Simulation summary

## amorphous Si3N4 with 4.3 NH2 and 4.3 NH per 100 Å² of surface, (dimethylamino)trimethylsilane adsorbed, in-plane cell area 1.16 nm²
transition-state theory on ωB97M-V//r2SCAN+rVV10 results
remark: not checked against measurements; one patch of a glass that a learned potential made; the slab has a lower form
Arrhenius activation energy of molecular desorption at 250 °C: 0.67 eV
log10 of the molecular desorption rate constant in s⁻¹ at 150 °C: 9.7
log10 of the molecular desorption rate constant in s⁻¹ at 250 °C: 11.3
log10 of the molecular desorption rate constant in s⁻¹ at 350 °C: 12.3
log10 of the molecular desorption rate constant in s⁻¹ at 450 °C: 13.0

## Cu2O(100) slab with 5.6 bridge-bonded OH per nm² (native Cu oxide model), Mo(C6H6)2 adsorbed, in-plane cell area 1.43 nm²
transition-state theory on optB88-vdW//r2SCAN+rVV10 results
remark: not checked against measurements; a structure isn't fully relaxed
Arrhenius activation energy of molecular desorption at 250 °C: 0.83 eV
log10 of the molecular desorption rate constant in s⁻¹ at 150 °C: 6.6
log10 of the molecular desorption rate constant in s⁻¹ at 250 °C: 8.5
log10 of the molecular desorption rate constant in s⁻¹ at 350 °C: 9.8
log10 of the molecular desorption rate constant in s⁻¹ at 450 °C: 10.7

## amorphous SiO2 with 4.1 OH per nm², MoO2Cl2 adsorbed on a full inhibitor layer of methanesulfonic acid (bound by MeSO3H + OH* → CH3SO3* + H2O; 3.4 per nm²), less one molecule per cell,, 1.45 nm² cell
transition-state theory on rev-vdW-DF2//r2SCAN+rVV10 results
remark: not checked against measurements; one patch of a glass that a learned potential made; the slab has a lower form; with estimated vibrations
Arrhenius activation energy of molecular desorption at 400 °C: 0.45 eV
log10 of the molecular desorption rate constant in s⁻¹ at 250 °C: 12.1
log10 of the molecular desorption rate constant in s⁻¹ at 400 °C: 13.1

## amorphous TiO2 with 4.1 OH per nm², HfCl4 adsorbed on a full inhibitor layer of pyridine (bound by pyridine + H* → C5H6N*; 1.4 per nm²), less one molecule per cell,, 1.46 nm² cell
transition-state theory on rev-vdW-DF2//r2SCAN+rVV10 results
remark: not checked against measurements; one patch of a glass that a learned potential made; with estimated vibrations
Arrhenius activation energy of molecular desorption at 250 °C: 2.04 eV
log10 of the molecular desorption rate constant in s⁻¹ at 150 °C: -6.2
log10 of the molecular desorption rate constant in s⁻¹ at 250 °C: -1.5
log10 of the molecular desorption rate constant in s⁻¹ at 350 °C: 1.6

## bare W(110), (cyclopentadienyl)tris(dimethylamido)hafnium adsorbed on a full inhibitor layer of butyl(dimethylamino)dimethylsilane (bound by SiMe2(nBu)(NMe2) → SiC8H20N* + ½ H2; 2.0 per nm²), less one molecule per cell,, 1.48 nm² cell
transition-state theory on rev-vdW-DF2//r2SCAN+rVV10 results
remark: not checked against measurements; it binds more strongly between the inhibitors; rates may be too high at low temperature; with estimated vibrations
Arrhenius activation energy of molecular desorption at 250 °C: 0.70 eV
log10 of the molecular desorption rate constant in s⁻¹ at 150 °C: 10.7
log10 of the molecular desorption rate constant in s⁻¹ at 250 °C: 12.3

## bare Cu(111), (cyclopentadienyl)tris(dimethylamido)hafnium adsorbed on a full inhibitor layer of hexafluoroacetylacetone (enol) (bound by Hhfac → C5HO2F6* + ½ H2; 2.7 per nm²), less one molecule per cell,, 1.48 nm² cell
transition-state theory on optB88-vdW//r2SCAN+rVV10 results
remark: not checked against measurements; the inhibitors move aside, over an unknown barrier; with estimated vibrations
Arrhenius activation energy of molecular desorption at 250 °C: 1.31 eV
log10 of the molecular desorption rate constant in s⁻¹ at 150 °C: 3.5
log10 of the molecular desorption rate constant in s⁻¹ at 250 °C: 6.5
log10 of the molecular desorption rate constant in s⁻¹ at 350 °C: 8.5

## clean TiN(100) surface, MoO2Br2 adsorbed on a full inhibitor layer of aniline (bound by aniline → C6H6N* + ½ H2; 4.5 per nm²), less one molecule per cell,, in-plane cell area 1.78 nm²
transition-state theory on optB88-vdW//r2SCAN+rVV10 results
remark: not checked against measurements; with estimated vibrations
Arrhenius activation energy of molecular desorption at 400 °C: 3.60 eV
log10 of the molecular desorption rate constant in s⁻¹ at 250 °C: -15.6
log10 of the molecular desorption rate constant in s⁻¹ at 400 °C: -7.9
log10 of the molecular desorption rate constant in s⁻¹ at 550 °C: -3.0

## amorphous HfO2 with 6.7×10¹⁴ OH/cm², tetrakis(dimethylamido)hafnium adsorbed on a full inhibitor layer of iodoethane (bound by EtI → C2H5* + I*; 1.7 per nm²), less one molecule per cell,, in-plane cell area 1.19 nm²
transition-state theory on r2SCAN+rVV10 results
remark: not checked against measurements; one patch of a glass that a learned potential made; with estimated vibrations
Arrhenius activation energy of molecular desorption at 250 °C: 1.49 eV
log10(A_des / s⁻¹) for molecular desorption at 250 °C: 22.8
log10 of the molecular desorption rate constant in s⁻¹ at 150 °C: 5.0
log10 of the molecular desorption rate constant in s⁻¹ at 250 °C: 8.4
log10 of the molecular desorption rate constant in s⁻¹ at 350 °C: 10.7